Calculated properties

formula  method  remark  log10 of the forward rate constant in s⁻¹ (200 °C, per site at unit coverages)  log10 of the forward rate constant in s⁻¹ (300 °C, per site at unit coverages)  log10 of the forward rate constant in s⁻¹ (400 °C, per site at unit coverages)
the reaction H2* + Cl* → HCl* + H* on Si-terminated HfSi(210) (axes b < c < a)  harmonic transition-state theory on rev-vdW-DF2  this method missed its lab check on barriers; freeing the products takes more than this barrier; a reactant or product has no intact minimum  -2.6  0.1  1.9